DFT results

Within G0W0 from r2SCAN (with r2SCAN's spin-orbit coupling added), PTeO4F (Ima2) is found to have a computed least direct gap by G0W0 with spin-orbit coupling of 6.35 eV and a computed excess of the least direct gap over the band gap by G0W0 with spin-orbit coupling of 0.03 eV. TaNbSe2Br2 (Pmn21) was studied in optB86b-vdW, where its density equals 7.37 g/cm³ and its energy above competing phases equals 32 meV/atom. CuZnSb (F-43m) was studied in r²SCAN, where its formation energy equals 0.1 eV per atom. Within GGA-PBEsol, CaAlGe (P63mc) is found to have a net magnetic moment of 0.0 μB per atom. Within r²SCAN, Na2CoInH6 (Fm-3m) is found to have a density-of-states mass of the electrons of 4.74 mₑ, an electron mass in the lightest direction of 0.24 mₑ, an electron mass in the heaviest direction of 0.24 mₑ, an electrons' distance to the next band at their edge of 1.01 eV, a density-of-states mass of the holes of 0.19 mₑ and a hole mass in the lightest direction of 0.04 mₑ. Within GGA-PBEsol, RhBe2 (I4/mmm) is found to have a logarithmic mean energy of the phonons that couple of 29.2 meV, a London penetration depth without defects of 37 nm, a coherence length without defects of 5450 nm and a product of λ and the phonons' mean square energy of 578 meV². Within r²SCAN, AlSbO4 (Cmmm) is found to have a net magnetic moment of 0.0 μB per atom. Within HSE, Rb2HfBr6 (P-3m1) is found to have a computed band gap of 4.3 eV. Within GGA-PBEsol, Na2Ca(CO3)2 (P1) is found to have a bulk modulus of 45 GPa, a shear modulus of 20 GPa and a Young's modulus of 51 GPa. HgCd(CO3)2 (P2) was studied in HSE, where its computed band gap equals 3.3 eV. Th2BeAl2Si (Imm2) was studied in r²SCAN, where its phonon-limited resistivity at 300 K along the best direction in r2SCAN equals 19.50 μΩ cm, its ratio of the highest to the lowest resistivity by direction in r2SCAN equals 1.25, its phonon-limited resistivity at 77 K by Ziman's formula in r2SCAN equals 2.94 μΩ cm, its rise of the phonon-limited resistivity with temperature at 300 K equals 0.39 % per K, its Drude lifetime of the electrons at 300 K in r2SCAN equals 37.9 fs and its plasma energy in r2SCAN equals 2.42 eV. Within r²SCAN, Li2AuSn2 (I41/amd) is found to have a volume of 21 Å³ per atom. Ca2Sn5Sb (P4/mmm) (compare: mixture) was studied in LDA against the same mixture, where its energy in LDA above the mixture of its competing phases equals -18 meV per atom. Within r2SCAN+rVV10, K4HgP2 (R-3m) is found to have a density of 2.84 g/cm³, an energy above competing phases of -52 meV/atom and a cohesive energy of 2.13 eV/atom. LiCuHfSe3 (Cmc21) was studied in r²SCAN, where its density-of-states mass of the holes equals 1.88 mₑ, its holes' distance to the next band at their edge equals 0.25 eV, its holes' least distance to the next band, among the states near their edge equals 0.09 eV and its limited density-of-states mass of the electrons equals 1.17 mₑ. W2BeB3 (Pmm2) was studied in GGA-PBEsol, where its bulk modulus equals 306 GPa.